* Ge2 Mg1 O6 Zn1 (R3): PBEsol ρ_calc 5.575 g/cm³, mean nearest-neighbour distance 1.903 Å, lattice parameter a 4.969 Å, lattice parameter c 13.83 Å, average nearest-neighbor distance around Ge (CN = 6) 1.912 Å
* K3NbSe4 (R3c): r2SCAN ρ_calc 3.349 g/cm³, mean nearest-neighbour distance 2.753 Å, lattice parameter a 11.76 Å, lattice parameter c 13.06 Å, average nearest-neighbor distance around Nb (CN = 4) 2.413 Å
* CsAuI2Cl (I4/mmm): PBEsol ρ_calc 5.596 g/cm³, mean nearest-neighbour distance 2.842 Å, lattice parameter a 8.112 Å, lattice parameter c 11.17 Å, average Cl nearest-neighbor distance 2.328 Å, average I nearest-neighbor distance 2.684 Å; vs measured: a = 7.918, c = 11.164 Å (tetragonal distorted perovskite, powder X-ray diffraction)
* Co1 Fe3 Ti4 (Im-3m): PBE ρ_calc 6.682 g/cm³, mean nearest-neighbour distance 2.564 Å, lattice parameter a 5.922 Å, average nearest-neighbor distance around Fe (CN = 8) 2.564 Å, average nearest-neighbor distance around Co (CN = 8) 2.564 Å